Relaxed structures from a DFT study of these cases:
- S on Si's site with added H near the interface of Si3N4 on Si(001)
- S on Si's site near the interface of Si3N4 on Si(001)

They can include metastable forms and reference structures, such as a clean host or a free molecule. Learned potentials proposed many of the starting structures, and made any amorphous part.

A periodic cell (H19N72SSi162, charge +3), relaxed in r2SCAN:
254
Lattice="11.5491 0 0 0 11.5491 0 0.5542 0.4135 28.1478" pbc="T T T"
N 6.858 3.519 0.028
N 11.402 5.023 0.096
Si 6.566 8.945 0.051
N 6.559 10.634 0.128
H 0.09 5.996 0.257
N 4.037 3.928 0.465
N 4.157 0.217 0.575
Si 9.716 0.453 0.797
Si 9.924 4.547 0.98
Si 9.721 8.461 0.973
Si 2.48 3.451 1.146
Si 5.639 3.786 1.213
Si 2.55 11.509 1.237
Si 2.811 7.708 1.317
Si 5.644 11.405 1.415
Si 5.207 7.821 1.542
Si 9.967 2.358 2.216
Si 2.12 5.648 2.334
Si 9.766 6.38 2.372
Si 5.881 5.795 2.504
Si 9.627 10.197 2.483
Si 5.991 1.904 2.577
Si 2.158 9.618 2.567
Si 2.264 1.792 2.704
Si 5.712 9.662 2.93
Si 8.037 2.141 3.721
Si 0.178 6.034 3.689
Si 0.196 2.126 3.786
Si 7.87 6.031 3.763
Si 0.092 9.858 3.757
Si 3.96 5.751 3.877
Si 7.823 9.825 3.95
Si 4.143 1.908 4.052
Si 3.83 9.71 4.213
Si 0.174 4.089 5.099
Si 7.926 4.06 5.105
Si 0.156 7.898 5.129
Si 0.156 0.193 5.182
Si 7.891 0.247 5.221
Si 7.85 7.861 5.236
Si 4.038 3.906 5.289
Si 3.94 7.673 5.308
Si 3.995 0.096 5.486
Si 2.053 4.008 6.547
Si 6.014 4.008 6.54
Si 9.822 4.037 6.507
Si 9.805 7.823 6.55
Si 9.806 0.143 6.598
Si 2.006 7.817 6.596
Si 5.924 7.811 6.582
Si 1.999 0.164 6.675
Si 6.006 0.151 6.671
Si 9.818 2.126 7.897
Si 2.036 5.906 7.943
Si 5.96 5.903 7.939
Si 9.812 5.913 7.944
Si 9.801 9.727 7.948
Si 2.01 2.122 7.955
Si 5.969 2.121 7.951
Si 2.049 9.728 7.96
Si 5.965 9.719 7.961
Si 3.986 2.096 9.241
Si 7.905 2.099 9.278
Si 11.681 2.131 9.349
Si 3.998 5.943 9.252
Si 7.868 5.924 9.301
Si 11.714 5.901 9.349
Si 4.005 9.716 9.277
Si 7.873 9.686 9.33
Si 11.71 9.703 9.351
Si 3.996 11.68 10.542
Si 3.916 4.032 10.599
Si 7.909 11.691 10.57
Si 11.692 11.698 10.603
Si 7.932 4.02 10.677
Si 3.983 7.803 10.7
Si 11.721 4.031 10.767
Si 7.866 7.773 10.754
Si 11.72 7.78 10.759
Si 5.876 3.776 11.806
Si 5.941 11.631 11.838
Si 2.094 11.675 11.908
Si 9.791 11.645 11.963
Si 2.135 4.074 12.143
Si 9.8 4.057 12.117
Si 2.112 7.789 12.145
Si 5.887 7.799 12.095
Si 9.789 7.763 12.115
H 5.657 4.791 13.058
Si 5.9 1.939 13.232
Si 2.115 2.024 13.272
Si 9.803 2.036 13.254
Si 2.047 9.823 13.328
Si 5.976 9.821 13.284
Si 9.787 9.741 13.351
Si 9.796 5.913 13.607
Si 2.15 5.919 13.681
Si 5.836 6.167 13.868
Si 7.834 2.012 14.54
Si 4.028 10.058 14.535
Si 11.737 2.009 14.615
S 4.037 2.107 14.617
Si 7.863 9.731 14.679
Si 11.688 9.773 14.716
Si 7.85 5.86 15.003
Si 11.744 5.925 15.018
Si 3.944 6.025 15.351
Si 7.86 11.713 15.924
Si 4.089 8.331 16.015
Si 11.6 11.715 16.028
Si 3.991 0.327 16.078
Si 7.817 3.735 16.088
Si 11.709 3.79 16.102
Si 7.774 7.903 16.192
Si 11.816 7.992 16.259
H 9.612 9.824 17.135
Si 9.665 0.682 17.316
Si 9.774 3.144 17.299
Si 9.74 8.341 17.343
Si 1.93 0.289 17.401
Si 2.316 8.732 17.405
Si 6.049 11.76 17.373
Si 3.959 4.303 17.471
Si 5.894 8.588 17.472
Si 6.175 3.234 17.714
Si 1.737 3.322 17.794
N 6.028 10.198 18.167
N 2.106 10.304 18.252
N 6.301 1.569 18.465
N 1.581 1.66 18.5
N 2.742 7.443 18.52
N 5.618 7.427 18.731
N 9.786 4.005 18.874
N 1.26 4.572 18.946
H 11.557 7.205 18.893
H 6.705 10.18 18.94
N 6.679 4.362 18.972
H 6.426 6.88 19.01
N 3.995 5.062 19.249
Si 4.149 6.886 19.387
N 11.127 9.914 19.445
Si 9.914 11.171 19.444
Si 1.325 7.357 19.532
Si 9.815 8.734 19.648
Si 8.236 4.079 19.71
Si 11.282 4.264 19.787
Si 1.239 10.185 19.804
Si 0.763 1.381 20.093
N 8.742 10.092 20.149
Si 6.435 1.678 20.241
Si 5.397 4.282 20.193
N 10.653 0.894 20.253
Si 2.378 4.9 20.281
H 10.031 1.654 20.509
N 1.645 8.754 20.521
N 7.83 2.627 20.631
N 5.108 2.699 20.689
N 0.511 2.955 20.668
N 1.716 6.357 20.81
N 1.586 11.554 20.823
H 4.03 10.331 20.85
N 9.283 7.764 20.992
H 6.133 8.684 21.024
N 8.391 5.055 21.118
N 4.121 7.133 21.136
N 10.941 5.08 21.288
N 5.996 0.555 21.503
Si 2.562 7.749 21.527
N 5.753 5.142 21.612
H 6.519 5.804 21.568
Si 8.346 9.219 21.634
Si 9.593 6.166 21.715
N 6.619 9.214 21.744
N 3.108 4.381 21.759
N 3.992 10.4 21.869
Si 8.313 3.588 22.024
Si 11.253 3.502 22.072
Si 4.894 1.786 22.166
Si 4.272 5.711 22.218
Si 2.661 11.474 22.248
N 3.179 1.581 22.347
Si 5.701 10.566 22.311
N 9.795 2.772 22.388
H 11.594 8.818 22.56
Si 2.517 3.107 22.827
H 11.033 11.562 22.807
N 11.312 7.972 23.046
N 2.422 8.085 23.11
N 0.838 3.048 23.217
N 8.972 9.535 23.246
N 9.301 6.418 23.438
N 7.999 3.804 23.721
N 5.453 2.028 23.811
N 2.11 10.837 23.809
N 10.902 11.517 23.816
N 8.231 0.938 23.857
Si 9.114 2.404 23.921
N 4.228 5.95 23.907
Si 1.112 7.429 23.934
Si 9.829 8.082 23.855
N 6.06 10.819 24.007
N 1.373 5.784 24.068
H 4.451 7.917 24.242
Si 9.24 11.079 24.194
N 3.11 3.538 24.346
Si 2.682 9.246 24.331
Si 6.599 0.876 24.453
H 0.614 5.273 24.516
Si 8.398 5.324 24.501
Si 2.832 5.203 24.75
N 4.317 8.822 24.682
Si 11.997 2.744 24.846
Si 0.809 11.539 24.783
N 7.05 6.301 24.887
Si 5.503 5.643 25.024
N 10.292 2.51 25.077
Si 4.478 2.794 25.069
N 1.416 8.429 25.325
Si 5.57 9.763 25.299
N 1.31 1.486 25.528
N 10.109 8.396 25.567
N 5.244 4.14 25.787
N 11.959 4.093 25.893
N 8.818 10.835 25.864
N 9.121 4.878 26.023
N 6.582 1.005 26.191
N 11.903 10.709 26.152
N 3.932 1.733 26.311
Si 10.321 3.724 26.259
N 6.989 8.838 26.286
Si 11.676 9.032 26.273
Si 8.828 9.223 26.366
N 2.819 5.333 26.483
Si 6.773 7.075 26.452
N 4.747 10.578 26.519
N 5.194 6.519 26.567
Si 2.314 1.714 26.944
Si 5.039 0.631 27.002
H 4.046 10.033 27.004
Si 8.006 11.936 27.04
Si 4.447 5.06 27.073
Si 1.42 4.575 27.162
H 10.295 3.251 27.64
Si 8.581 5.075 27.691
N 7.791 6.576 27.696
Si 12.005 11.071 27.831
N 9.039 1.332 27.903
N 2.058 3.179 27.938
H 2.985 8.304 28.034
N 11.612 9.241 28.036
N 2.042 11.881 27.995
H 7.757 2.966 28.122
H 8.387 7.304 28.082
N 8.847 8.994 28.072

A periodic cell (H19N72SSi162, charge +1), relaxed in r2SCAN:
254
Lattice="11.5491 0 0 0 11.5491 0 0.5542 0.4135 28.1478" pbc="T T T"
N 6.86 3.526 0.027
N 11.404 5.026 0.084
Si 6.571 8.947 0.056
N 6.561 10.636 0.122
H 0.115 5.986 0.28
N 4.042 3.933 0.462
N 4.161 0.218 0.57
Si 9.719 0.455 0.8
Si 9.93 4.549 0.981
Si 9.727 8.461 0.974
Si 2.483 3.46 1.148
Si 5.644 3.795 1.218
Si 2.553 11.516 1.241
Si 2.817 7.721 1.33
Si 5.649 11.412 1.415
Si 5.214 7.827 1.551
Si 9.971 2.361 2.223
Si 2.127 5.66 2.348
Si 9.773 6.381 2.376
Si 5.889 5.801 2.514
Si 9.634 10.2 2.481
Si 5.995 1.912 2.583
Si 2.163 9.632 2.58
Si 2.269 1.802 2.708
Si 5.72 9.673 2.934
Si 8.039 2.152 3.731
Si 0.183 6.043 3.704
Si 0.201 2.137 3.796
Si 7.879 6.039 3.776
Si 0.094 9.872 3.769
Si 3.968 5.762 3.891
Si 7.832 9.837 3.955
Si 4.146 1.921 4.06
Si 3.842 9.724 4.224
Si 0.176 4.098 5.117
Si 7.932 4.069 5.124
Si 0.155 7.912 5.144
Si 0.157 0.208 5.198
Si 7.899 0.256 5.231
Si 7.861 7.875 5.245
Si 4.046 3.917 5.306
Si 3.949 7.688 5.324
Si 4.004 0.111 5.5
Si 9.825 4.046 6.533
Si 9.807 0.169 6.617
Si 2.058 4.021 6.563
Si 6.02 4.02 6.563
Si 2.009 7.835 6.607
Si 5.938 7.822 6.598
Si 9.807 7.827 6.576
Si 2.005 0.184 6.687
Si 6.017 0.171 6.687
Si 9.796 2.142 7.938
Si 2.02 2.136 7.977
Si 5.991 2.132 7.978
Si 2.035 5.926 7.953
Si 5.982 5.921 7.962
Si 9.794 5.918 7.98
Si 2.062 9.749 7.974
Si 5.976 9.736 7.973
Si 9.807 9.747 7.957
Si 4.003 5.963 9.245
Si 4.002 2.136 9.253
Si 4.019 9.742 9.298
Si 7.885 9.708 9.344
Si 7.899 2.179 9.351
Si 11.68 2.155 9.361
Si 7.864 5.876 9.37
Si 11.713 5.893 9.363
Si 11.718 9.72 9.362
Si 4.015 0.167 10.558
Si 7.907 0.174 10.575
Si 11.704 0.169 10.615
Si 3.948 4.066 10.59
Si 4.014 7.82 10.707
Si 7.867 7.784 10.748
Si 7.726 4.029 10.844
Si 11.723 4.035 10.803
Si 11.729 7.787 10.759
Si 2.109 11.7 11.925
Si 5.955 11.706 11.871
Si 9.794 11.663 11.965
Si 2.18 4.082 12.137
Si 9.75 4.069 12.066
Si 2.124 7.795 12.138
Si 5.915 7.806 12.118
Si 9.793 7.764 12.112
Si 5.54 4.087 12.288
Si 9.815 2.066 13.243
H 4.159 4.022 13.201
Si 2.146 2.049 13.295
Si 5.912 2.028 13.256
Si 9.793 9.748 13.344
Si 2.063 9.829 13.322
Si 5.983 9.851 13.268
Si 9.801 5.898 13.594
Si 2.16 5.918 13.664
Si 5.873 5.961 13.664
Si 7.857 2.009 14.533
Si 4.042 10.042 14.536
Si 11.746 2.009 14.598
S 4.024 2.092 14.694
Si 7.866 9.735 14.672
Si 11.699 9.774 14.708
Si 7.83 5.867 14.942
Si 11.753 5.929 14.993
Si 4.019 6.018 15.239
Si 7.871 11.714 15.918
Si 4.105 8.295 15.99
Si 11.615 11.717 16.02
Si 3.993 0.305 16.074
Si 7.84 3.749 16.066
Si 11.721 3.79 16.088
Si 7.773 7.885 16.163
Si 11.821 7.985 16.248
H 9.616 9.817 17.152
Si 9.677 0.682 17.306
Si 9.784 3.148 17.284
Si 9.735 8.328 17.322
Si 1.951 0.272 17.391
Si 3.975 4.3 17.411
Si 5.902 8.581 17.45
Si 2.332 8.718 17.384
Si 6.051 11.749 17.359
Si 6.191 3.231 17.686
Si 1.756 3.314 17.775
N 6.043 10.187 18.162
N 2.115 10.287 18.251
N 6.309 1.563 18.457
N 1.595 1.65 18.496
N 2.756 7.44 18.52
N 5.636 7.428 18.732
N 9.8 4.001 18.874
N 1.277 4.558 18.942
H 11.566 7.2 18.89
H 6.759 10.165 18.899
N 6.691 4.355 18.963
H 6.437 6.852 18.969
N 4.008 5.06 19.242
Si 4.165 6.881 19.373
N 11.135 9.903 19.449
Si 9.925 11.164 19.424
Si 1.339 7.353 19.521
Si 9.823 8.722 19.626
Si 8.248 4.074 19.697
Si 11.297 4.257 19.776
Si 1.247 10.172 19.79
Si 0.771 1.372 20.075
N 8.749 10.083 20.137
Si 6.441 1.675 20.221
Si 5.405 4.279 20.17
N 10.662 0.877 20.257
Si 2.402 4.899 20.259
H 10.039 1.65 20.463
N 1.649 8.746 20.523
N 7.837 2.623 20.626
N 5.116 2.697 20.681
N 0.513 2.942 20.662
N 1.727 6.349 20.801
H 4.032 10.306 20.848
N 1.594 11.545 20.816
N 9.296 7.76 20.989
H 6.157 8.708 20.989
N 8.399 5.051 21.111
N 4.131 7.127 21.132
N 10.951 5.074 21.283
N 6.005 0.555 21.497
Si 2.57 7.737 21.517
N 5.763 5.13 21.602
H 6.522 5.8 21.55
Si 8.36 9.217 21.617
Si 9.601 6.16 21.704
N 6.63 9.212 21.737
N 3.114 4.377 21.751
N 4.001 10.397 21.866
Si 8.317 3.584 22.013
Si 11.258 3.494 22.059
Si 4.902 1.786 22.153
Si 4.282 5.704 22.203
Si 2.666 11.471 22.232
N 3.187 1.577 22.341
Si 5.712 10.566 22.298
N 9.8 2.772 22.387
H 11.6 8.798 22.529
Si 2.522 3.105 22.813
H 11.038 11.566 22.801
N 11.319 7.97 23.044
N 2.43 8.079 23.103
N 0.844 3.046 23.211
N 8.978 9.533 23.239
N 9.308 6.414 23.433
N 8.002 3.802 23.716
N 5.458 2.026 23.804
Si 9.835 8.081 23.846
N 2.117 10.836 23.802
N 10.909 11.517 23.811
N 8.238 0.937 23.854
Si 9.12 2.405 23.914
N 4.237 5.943 23.897
Si 1.12 7.428 23.928
N 6.067 10.817 23.999
N 1.379 5.783 24.066
H 4.46 7.919 24.228
Si 9.246 11.076 24.187
N 3.114 3.534 24.338
Si 2.688 9.245 24.319
Si 6.604 0.874 24.445
H 0.62 5.271 24.511
Si 8.405 5.32 24.493
Si 2.841 5.199 24.74
N 4.323 8.819 24.678
Si 12.003 2.743 24.839
Si 0.817 11.538 24.776
N 7.056 6.298 24.882
Si 5.509 5.639 25.017
N 10.298 2.508 25.072
Si 4.483 2.791 25.061
N 1.422 8.43 25.319
Si 5.576 9.762 25.291
N 1.316 1.486 25.523
N 10.114 8.396 25.561
N 5.248 4.137 25.781
N 11.963 4.091 25.888
N 8.822 10.833 25.858
N 9.126 4.874 26.018
N 11.911 10.71 26.146
N 6.587 1.004 26.184
N 3.937 1.731 26.305
Si 10.326 3.719 26.255
N 6.994 8.836 26.277
Si 11.682 9.033 26.268
Si 6.779 7.075 26.445
Si 8.831 9.221 26.362
N 2.825 5.331 26.474
N 4.751 10.578 26.51
N 5.2 6.517 26.559
Si 2.32 1.715 26.942
Si 5.045 0.63 26.999
H 4.058 10.029 27.002
Si 8.012 11.936 27.035
Si 4.453 5.058 27.069
Si 1.426 4.575 27.157
H 10.301 3.246 27.636
Si 8.589 5.075 27.689
N 7.801 6.577 27.685
Si 12.008 11.075 27.829
N 9.046 1.331 27.894
N 2.066 3.181 27.932
H 2.994 8.317 28.045
N 11.615 9.243 28.029
N 2.048 11.882 27.992
H 7.756 2.971 28.124
H 8.389 7.306 28.081
N 8.851 8.996 28.068

A periodic cell (H19N72SSi162, net moment 1 μB), relaxed in r2SCAN:
254
Lattice="11.5491 0 0 0 11.5491 0 0.5542 0.4135 28.1478" pbc="T T T"
N 6.867 3.527 0.024
Si 6.572 8.95 0.042
N 11.407 5.028 0.089
N 6.568 10.638 0.123
H 0.111 5.991 0.274
N 4.044 3.929 0.461
N 4.164 0.222 0.57
Si 9.721 0.46 0.795
Si 9.93 4.554 0.977
Si 9.727 8.468 0.968
Si 2.486 3.457 1.142
Si 5.646 3.792 1.208
Si 2.556 11.517 1.234
Si 2.814 7.721 1.311
Si 5.651 11.411 1.41
Si 5.21 7.829 1.532
Si 9.97 2.367 2.216
Si 2.126 5.657 2.326
Si 9.771 6.388 2.367
Si 5.882 5.802 2.492
Si 9.631 10.205 2.476
Si 5.994 1.913 2.573
Si 2.163 9.631 2.563
Si 2.269 1.801 2.7
Si 5.712 9.671 2.92
Si 8.035 2.156 3.717
Si 0.187 6.044 3.682
Si 7.867 6.04 3.749
Si 0.202 2.14 3.783
Si 0.099 9.877 3.754
Si 3.964 5.762 3.871
Si 7.82 9.841 3.937
Si 4.146 1.923 4.05
Si 3.835 9.725 4.21
Si 0.177 4.103 5.098
Si 7.921 4.075 5.102
Si 0.167 7.912 5.116
Si 0.159 0.214 5.183
Si 7.884 0.261 5.212
Si 7.838 7.872 5.211
Si 4.04 3.921 5.29
Si 3.943 7.687 5.301
Si 3.998 0.112 5.484
Si 6.013 4.024 6.548
Si 9.818 4.053 6.498
Si 9.797 7.831 6.502
Si 9.798 0.166 6.583
Si 2.055 4.024 6.551
Si 2.014 7.831 6.592
Si 5.924 7.823 6.577
Si 2.004 0.19 6.677
Si 6.005 0.174 6.673
Si 9.791 2.144 7.893
Si 2.044 5.923 7.947
Si 5.959 5.924 7.946
Si 9.795 5.946 7.911
Si 9.786 9.727 7.891
Si 2.023 2.144 7.969
Si 5.965 2.137 7.964
Si 2.055 9.747 7.952
Si 5.965 9.736 7.951
Si 3.994 2.143 9.274
Si 7.895 2.14 9.303
Si 11.662 2.142 9.322
Si 3.999 5.947 9.273
Si 7.877 5.938 9.299
Si 11.689 5.933 9.31
Si 7.888 9.703 9.297
Si 11.678 9.699 9.291
Si 4.011 9.752 9.278
Si 7.891 11.695 10.545
Si 11.641 11.674 10.534
Si 3.993 0.163 10.555
Si 3.975 4.058 10.662
Si 7.852 4.057 10.709
Si 11.674 4.066 10.706
Si 4.008 7.834 10.69
Si 7.864 7.806 10.729
Si 11.717 7.808 10.735
Si 2.017 11.675 11.825
Si 5.954 11.72 11.844
Si 9.773 11.659 11.943
Si 2.07 4.094 12.046
Si 5.88 4.073 12.038
Si 9.772 4.062 12.081
Si 2.116 7.825 12.118
Si 5.909 7.815 12.096
Si 9.788 7.775 12.099
Si 1.945 2.038 13.124
Si 5.978 2.062 13.179
Si 9.781 2.048 13.255
Si 9.789 9.754 13.341
Si 2.066 9.867 13.312
Si 5.978 9.867 13.26
Si 2.133 5.919 13.597
Si 5.875 5.9 13.564
Si 9.797 5.909 13.584
H 3.142 1.934 13.975
Si 7.849 2.016 14.519
Si 4.049 10.141 14.548
Si 11.69 2.016 14.569
Si 7.861 9.744 14.672
Si 11.703 9.78 14.702
Si 7.812 5.842 14.917
Si 11.759 5.923 14.982
Si 4.022 5.966 15.124
S 4.65 2.261 15.489
Si 7.844 11.723 15.925
Si 4.135 8.314 15.966
Si 11.633 11.729 16.006
Si 7.867 3.743 16.075
Si 11.739 3.783 16.084
Si 7.78 7.867 16.137
Si 11.843 7.982 16.238
Si 4.061 0.309 16.255
Si 4.042 3.92 16.917
H 9.614 9.792 17.136
Si 9.684 0.685 17.287
Si 9.81 3.161 17.284
Si 9.747 8.303 17.308
Si 1.967 0.267 17.404
Si 2.361 8.696 17.391
Si 5.939 8.538 17.477
Si 6.078 11.677 17.462
Si 6.209 3.24 17.689
Si 1.799 3.315 17.764
N 6.155 10.109 18.246
N 2.112 10.269 18.252
N 1.603 1.649 18.499
N 6.333 1.557 18.486
N 2.782 7.446 18.542
H 6.368 6.613 18.746
N 5.668 7.352 18.718
N 9.826 4.005 18.881
H 11.596 7.195 18.905
H 6.906 10.048 18.945
N 6.705 4.357 18.988
N 1.337 4.541 18.957
N 4.035 5.104 19.431
Si 4.191 6.845 19.404
N 11.141 9.898 19.444
Si 9.933 11.161 19.408
Si 1.369 7.347 19.541
Si 9.835 8.715 19.619
Si 8.264 4.076 19.704
Si 11.342 4.257 19.775
Si 1.254 10.163 19.793
Si 0.776 1.371 20.071
N 8.759 10.076 20.128
Si 6.454 1.696 20.24
Si 5.405 4.315 20.201
N 10.666 0.869 20.253
Si 2.482 4.907 20.273
H 10.042 1.648 20.439
N 1.654 8.748 20.546
N 7.863 2.622 20.642
N 5.139 2.718 20.713
N 0.514 2.931 20.67
N 1.763 6.35 20.82
N 1.6 11.543 20.817
H 4.026 10.271 20.868
N 9.316 7.763 20.994
H 6.147 8.67 21.041
N 8.423 5.053 21.119
N 4.174 7.184 21.179
N 10.977 5.077 21.285
N 6.014 0.567 21.515
Si 2.598 7.743 21.529
H 6.537 5.814 21.612
Si 8.367 9.216 21.608
N 5.799 5.123 21.675
Si 9.623 6.158 21.702
N 6.64 9.219 21.744
N 3.109 4.387 21.814
N 4.007 10.403 21.881
Si 8.325 3.594 22.02
Si 11.269 3.496 22.06
Si 4.907 1.801 22.162
Si 4.302 5.72 22.218
Si 2.672 11.48 22.233
Si 5.72 10.575 22.296
N 3.192 1.583 22.361
N 9.81 2.785 22.405
H 11.609 8.777 22.498
Si 2.526 3.113 22.838
H 11.039 11.576 22.801
N 11.324 7.976 23.05
N 2.429 8.087 23.116
N 0.844 3.044 23.223
N 8.983 9.541 23.237
N 9.313 6.42 23.435
N 8.008 3.806 23.728
N 5.46 2.036 23.82
Si 9.838 8.087 23.84
N 2.119 10.843 23.808
N 10.91 11.525 23.811
N 8.24 0.945 23.861
Si 9.125 2.413 23.921
N 4.234 5.957 23.922
Si 1.123 7.435 23.933
N 6.07 10.824 24.005
N 1.375 5.792 24.088
H 4.453 7.922 24.243
Si 9.247 11.082 24.182
Si 2.688 9.252 24.321
Si 6.605 0.882 24.446
N 3.104 3.535 24.375
H 0.613 5.279 24.523
Si 8.41 5.327 24.491
Si 2.841 5.208 24.748
N 4.321 8.824 24.692
Si 12.002 2.744 24.845
Si 0.817 11.542 24.774
N 7.06 6.301 24.891
Si 5.511 5.643 25.022
N 10.297 2.504 25.089
Si 4.485 2.799 25.071
N 1.424 8.436 25.329
Si 5.577 9.769 25.289
N 1.313 1.487 25.531
N 10.116 8.399 25.56
N 5.255 4.142 25.794
N 11.963 4.09 25.898
N 8.826 10.838 25.858
N 9.133 4.884 26.021
N 11.904 10.716 26.146
N 6.591 1.009 26.189
N 3.941 1.733 26.314
Si 10.327 3.724 26.26
N 6.999 8.84 26.281
Si 11.681 9.038 26.265
Si 6.784 7.077 26.449
Si 8.835 9.226 26.357
N 2.827 5.342 26.488
N 4.763 10.579 26.52
N 5.207 6.522 26.574
Si 2.321 1.717 26.939
Si 5.05 0.634 26.999
H 4.055 10.036 26.996
Si 8.015 11.939 27.032
Si 4.454 5.065 27.072
Si 1.429 4.578 27.159
H 10.296 3.258 27.644
Si 8.593 5.08 27.686
N 7.804 6.582 27.694
Si 12.01 11.079 27.824
N 9.045 1.335 27.897
N 2.066 3.181 27.933
H 2.989 8.319 28.028
N 11.617 9.249 28.03
N 2.05 11.884 27.99
H 7.764 2.973 28.116
H 8.399 7.31 28.081
N 8.854 9.001 28.065
